(100)-oriented YCoSi2 surface (Cmcm, orthorhombic), without spin polarization
functional: r2SCAN meta-GGA
WF: 4.2 eV

(001)-oriented KGd2Ru8Si4As4 surface (P4/mmm, tetragonal)
functional: r2SCAN meta-GGA
WF: 2.7 eV

(110)-oriented Li4RhH5 surface (I4/m, tetragonal)
functional: r2SCAN meta-GGA
WF: 1.9 eV

(10-11)-oriented MgTi6Ru7 surface (R-3, rhombohedral)
functional: r2SCAN meta-GGA
WF: 3.8 eV

Sr3Pt2 (R-3), (11-20) surface
functional: r2SCAN meta-GGA
WF: 2.5 eV

(211)-oriented ordered Sc2Mg0.5Zn0.5Cu2 surface (P4/m, tetragonal)
functional: r2SCAN meta-GGA
WF: 3.7 eV

(150)-oriented orthorhombic MoB surface
functional: r2SCAN meta-GGA
WF: 4.6 eV

(10-10)-oriented In8Te surface (P-3m1, trigonal)
functional: r²SCAN+rVV10
WF: 4.0 eV

HfAl2 (Fd-3m), (311) surface
functional: r2SCAN meta-GGA
WF: 4.1 eV

ZrAgZn (P63/mmc), (11-20) surface
functional: r2SCAN meta-GGA
WF: 4.5 eV

(001)-oriented Sc5Te4Se4 surface (P2/m, monoclinic)
functional: r²SCAN+rVV10
WF: 6.4 eV

(100)-oriented TaIrGe surface (Pnma, orthorhombic)
functional: r2SCAN meta-GGA
WF: 4.4 eV